Simulation summary

- Ag₂ZnAl₂S₅ (Cm): PBEsol theoretical band gap 1.1 eV
- Ga4Al2As3Sb3 (P3m1): SG4 theoretical band gap 0.0 eV
- Na₃Ag₃As₂ (R3̄m), under uniaxial strain of +1.2% in the [11̄00] direction: PBEsol (remark: doubtful: the gap is so narrow that the bands may be crossed or inverted) theoretical band gap 0.1 eV
- ordered Cd₀.₈₇₅Hg₀.₁₂₅S₀.₈₇₅Se₀.₁₂₅ (R3m), under uniaxial strain of -1% in the [0001] direction: HSE06 theoretical band gap 1.1 eV
- VIn₃O₆ (R3), alternating spin-up and spin-down (101̄1) planes: r2SCAN theoretical band gap 0.0 eV
- Cs₂CuAuC₄ (P4/mmm): DSH theoretical band gap 4.1 eV
- Mg₃Ni₂PdGa₃ (P6̄), under uniaxial strain of +1% in the [112̄0] direction: vdW-DF theoretical band gap 0.0 eV
- CaRuN₃ (Cmcm): HSE06 theoretical band gap 0.0 eV
- W2Pb2S5Se3 (P3m1), at 1.5 GPa: rev-vdW-DF2 theoretical band gap 0.0 eV
- CuAg5 (Cmmm), +3% biaxial strain in the (001) plane: LDA theoretical band gap 0.0 eV
- Ti₂MoSn (P4₂/mmc): PBEsol theoretical band gap 0.0 eV
- CrFe₃Te₄ (P4̄3m): r2SCAN theoretical band gap 0.0 eV
- CoCl₃ (C2/m): GW (G0W0 from HSE06) theoretical band gap 4.5 eV
- C₂Cl₂FNS (P2₁2₁2₁), (001)-plane biaxial strain: +1.2%: LDA theoretical band gap 3.7 eV
- CrV3P4 (Pm), +2% biaxial strain in the (001) plane, other dimensions held: r2SCAN theoretical band gap 0.0 eV
- alpha-As, external pressure of 0.5 GPa: HSE06+D3(BJ) theoretical band gap 0.0 eV [measured: As (amorphous) at ambient pressure: band gap = 1.18 eV (300 K)]